Calculations on a Hf atom (bonded to 4 O at 1.95 to 2.24 Å and 1 Hf at 3.16 Å; 1.7 Å from the defect's centre; 1.0 Å into the monoclinic HfO2 from the interface) at an O vacancy (charge -1; spin moment 1 μB; 0.8 Å into the monoclinic HfO2 from the interface) in a stack of monoclinic HfO2(001)/amorphous SiO2 stack with r2SCAN ΔSCF on HSE06 geometries (remark: atoms' shifts narrowly missed their lab check; one small model of the interface; the mean of any spin-split line; includes a move of the unpaired electrons, which photoemission may not show; the frozen core made Hf's shifts 21% too large in test molecules) yield a core-level Hf 4f binding-energy shift (relative to the same atom without the defect) of -1.40 eV.